Computed values

compound; symmetry; case; expt.; theory; remark; result
BaSrPtBr; P21/m, #11; -; -; r²SCAN; without LO-TO splitting; highest phonon wavenumber at q = 0 (without LO–TO splitting) 136 cm-1
Ru2PtAl3; Cmmm, #65; at 1.5 GPa; -; HSE03; -; average volume per atom 13.3 Å^3/atom
Ag3SO4F; P-43m, #215; -; -; GGA-PBEsol; -; calculated Eg^dir 1.660 eV
In3GaAl2Sb6; Pmm2, #25; -; -; GGA-PBEsol; -; "G_Hill 24.60 GPa; aggregate Young's modulus Y (VRH) 63.01 GPa; ν_VRH 0.281; Vickers hardness (empirical model) 3.715 GPa; polycrystalline P-wave velocity 3.928 km s⁻¹"
Ti3MoSi2; Fmm2, #42; +1% uniaxial strain parallel to [010]; -; LDA; -; "density of electronic states g(E) within roughly 0.2 eV on either side of the Fermi level 0.745 states/eV per atom; strain energy Es 1.365 meV per atom; uniaxial stress σ (positive in tension) 2.904 GPa"
Na2HfBrI5; I4mm; -; -; TASK; -; calculated Eg^dir 3.031 eV
Pb2Hg2STe3; R3m, #160; -; -; r²SCAN; -; heat of formation -0.20 eV/atom
SrO; P63/mmc; -; SrO (NaCl type, Fm-3m): band gap 6.0 eV (approximate); HSE; -; calculated band gap 4.38 eV
Sc3ZrTi2Co6; Cmmm, #65; -; -; GGA-PBEsol; -; heat of formation -0.38 eV/atom
Si5C; P-6m2; -; -; r2SCAN+SOC; -; calculated band gap 0.00 eV
Ta2CO; P3m1; -; -; GGA-PBEsol; -; lowest zone-center optical phonon frequency (negative if imaginary) 99.52 cm-1
C3BrN; P21/m; -; -; vdW-DF3-opt1; doubtful: it relaxed to a cell whose proportions differ from the given one's by over 8%; lowest zone-center optical phonon frequency (negative if imaginary) 41.70 cm-1
TaTiW2; P2/m, #10; -; -; GGA-PBEsol; -; "density of electronic states g(E) within roughly 0.2 eV on either side of the Fermi level 1.123 states/eV per atom; average Fermi velocity 3.917 10⁵ m/s; G_Hill 75.87 GPa; aggregate Young's modulus Y (VRH) 205.5 GPa; polarization-averaged intraband plasma energy 6.597 eV; ⟨ρλ⟩ (orientational average) 6.145 10⁻¹⁶ Ω m²"
Mg2Ga2S3Te2; P-3m1, #164; -; -; rev-vdW-DF2; -; heat of formation -0.95 eV/atom
ScInS3; P21/m, #11; -; -; rVV10; -; heat of formation -1.31 eV/atom
CsRb2SbF6; R3, #146; -; -; GGA-PBEsol; without LO-TO splitting; highest phonon wavenumber at q = 0 (without LO–TO splitting) 438 cm-1